- Sr2MnAs2 in Cmc21: r²SCAN+rVV10 shifted to the HSE06 gap theoretical excess of the optical onset over the energy gap 0.33 eV, lowest photon energy with direct absorption coefficient α_dir ≥ 10 μm⁻¹ 2.35 eV, optical absorption coefficient for vertical transitions at a wavelength of 589 nm 3.3 per μm, ideal solar cell efficiency for a 0.5 μm thick absorber with direct absorption only 19.2 %
- trigonal RbBiSnBr6 in P312: r²SCAN shifted to the HSE06 gap + SOC theoretical excess of the optical onset over the energy gap 0.22 eV, lowest photon energy with direct absorption coefficient α_dir ≥ 10 μm⁻¹ 3.28 eV, optical absorption coefficient for vertical transitions at a wavelength of 589 nm 0.00 per μm, ideal solar cell efficiency for a 0.5 μm thick absorber with direct absorption only 8.7 %
- Ce4MgTi3O12 in P-1: r²SCAN+U shifted to the HSE06 gap theoretical excess of the optical onset over the energy gap 0.14 eV, lowest photon energy with direct absorption coefficient α_dir ≥ 10 μm⁻¹ 1.75 eV, optical absorption coefficient for vertical transitions at a wavelength of 589 nm 13 per μm, ideal solar cell efficiency for a 0.5 μm thick absorber with direct absorption only 27.7 %
- tetragonal NaZnCrO4 in I-4: r²SCAN+U shifted to the HSE06 gap theoretical excess of the optical onset over the energy gap 0.27 eV, lowest photon energy with direct absorption coefficient α_dir ≥ 10 μm⁻¹ 3.99 eV, optical absorption coefficient for vertical transitions at a wavelength of 589 nm 0.00 per μm, ideal solar cell efficiency for a 0.5 μm thick absorber with direct absorption only 6.4 %
- orthorhombic strontium indium sulfide in Cmcm: r²SCAN shifted to the HSE06 gap theoretical excess of the optical onset over the energy gap 0.25 eV, lowest photon energy with direct absorption coefficient α_dir ≥ 10 μm⁻¹ 2.79 eV, optical absorption coefficient for vertical transitions at a wavelength of 589 nm 2.2 per μm, ideal solar cell efficiency for a 0.5 μm thick absorber with direct absorption only 20.3 %
- trigonal LiHgPaCl6 in P-31c: r²SCAN+rVV10 shifted to the HSE06 gap theoretical excess of the optical onset over the energy gap 0.28 eV, lowest photon energy with direct absorption coefficient α_dir ≥ 10 μm⁻¹ 2.36 eV, optical absorption coefficient for vertical transitions at a wavelength of 589 nm 0.26 per μm, ideal solar cell efficiency for a 0.5 μm thick absorber with direct absorption only 8.5 %
- Y2PoSe2 in Immm: r²SCAN shifted to the HSE06 gap + SOC theoretical excess of the optical onset over the energy gap 0.52 eV, lowest photon energy with direct absorption coefficient α_dir ≥ 10 μm⁻¹ 2.17 eV, optical absorption coefficient for vertical transitions at a wavelength of 589 nm 4.8 per μm, ideal solar cell efficiency for a 0.5 μm thick absorber with direct absorption only 14.6 %
- tetragonal CdTl2SnPo4 in I-42m: r²SCAN+rVV10 shifted to the HSE06 gap theoretical excess of the optical onset over the energy gap 0.55 eV, lowest photon energy with direct absorption coefficient α_dir ≥ 10 μm⁻¹ 1.40 eV, optical absorption coefficient for vertical transitions at a wavelength of 589 nm 41 per μm, ideal solar cell efficiency for a 0.5 μm thick absorber with direct absorption only 3.7 %
- triclinic C15H8O4 in P-1: r²SCAN+rVV10 shifted to the HSE06 gap theoretical excess of the optical onset over the energy gap 0.19 eV, lowest photon energy with direct absorption coefficient α_dir ≥ 10 μm⁻¹ 3.17 eV, optical absorption coefficient for vertical transitions at a wavelength of 589 nm 0.00 per μm, ideal solar cell efficiency for a 0.5 μm thick absorber with direct absorption only 11.1 %
- orthorhombic GdAsTe in Pnma: r²SCAN+rVV10 shifted to the HSE06 gap theoretical excess of the optical onset over the energy gap 0.08 eV, lowest photon energy with direct absorption coefficient α_dir ≥ 10 μm⁻¹ 1.48 eV, optical absorption coefficient for vertical transitions at a wavelength of 589 nm 29 per μm, ideal solar cell efficiency for a 0.5 μm thick absorber with direct absorption only 14.7 %
- tetragonal Rb5AgO2S in P4/mmm: r²SCAN+rVV10 shifted to the HSE06 gap theoretical excess of the optical onset over the energy gap 0.55 eV, lowest photon energy with direct absorption coefficient α_dir ≥ 10 μm⁻¹ 3.69 eV, optical absorption coefficient for vertical transitions at a wavelength of 589 nm 0.00 per μm, ideal solar cell efficiency for a 0.5 μm thick absorber with direct absorption only 3.0 %
- triclinic C14H17N3O4 in P-1: r²SCAN+rVV10 shifted to the HSE06 gap theoretical excess of the optical onset over the energy gap 0.04 eV, lowest photon energy with direct absorption coefficient α_dir ≥ 10 μm⁻¹ 3.13 eV, optical absorption coefficient for vertical transitions at a wavelength of 589 nm 0.00 per μm, ideal solar cell efficiency for a 0.5 μm thick absorber with direct absorption only 2.7 %
- Tl2S in R3: r²SCAN+rVV10 shifted to the HSE06 gap theoretical excess of the optical onset over the energy gap 0.20 eV, lowest photon energy with direct absorption coefficient α_dir ≥ 10 μm⁻¹ 1.80 eV, optical absorption coefficient for vertical transitions at a wavelength of 589 nm 22 per μm, ideal solar cell efficiency for a 0.5 μm thick absorber with direct absorption only 26.3 %
- orthorhombic La2BiInO7 in Imma: r²SCAN shifted to the HSE06 gap theoretical excess of the optical onset over the energy gap 0.55 eV, lowest photon energy with direct absorption coefficient α_dir ≥ 10 μm⁻¹ 3.33 eV, optical absorption coefficient for vertical transitions at a wavelength of 589 nm 0.00 per μm, ideal solar cell efficiency for a 0.5 μm thick absorber with direct absorption only 7.0 %
- orthorhombic Cs2MgZnP2 in Ibam: r²SCAN+rVV10 shifted to the HSE06 gap theoretical excess of the optical onset over the energy gap 0.76 eV, lowest photon energy with direct absorption coefficient α_dir ≥ 10 μm⁻¹ 2.95 eV, optical absorption coefficient for vertical transitions at a wavelength of 589 nm 0.77 per μm, ideal solar cell efficiency for a 0.5 μm thick absorber with direct absorption only 15.5 %
- monoclinic K3Ba2UTe6 in C2/m: r²SCAN+rVV10 shifted to the HSE06 gap theoretical excess of the optical onset over the energy gap 0.07 eV, lowest photon energy with direct absorption coefficient α_dir ≥ 10 μm⁻¹ 1.76 eV, optical absorption coefficient for vertical transitions at a wavelength of 589 nm 11 per μm, ideal solar cell efficiency for a 0.5 μm thick absorber with direct absorption only 31.1 %